Calculated properties

formula	space group	system	theory	density of states within about 0.2 eV of the Fermi level [states/eV per atom]
ZnNbF6	P312	(11-20) surface, 10.0 Å film	r2SCAN	0.977